Simulation summary

crystal & space group & system & functional & remark & Fermi contact term for ⁶⁹Ga [MHz] & axial hyperfine coupling constant b of ⁶⁹Ga (with A∥ = a + 2b) [MHz] \\
\hline
wurtzite gallium mononitride & No. 186 & Li–Sc defect pair (Li_Ga–Sc_Ga), charge -1, spin 1/2, about C1 symmetry, nucleus: Ga with 4 N at 1.93 to 1.95 Å, 1.94 Å from the atom with the most spin, the lower in isotropic coupling's size of 2 such & HSE & the isotropic part lacks core polarization & -99.7 & -0.59 \\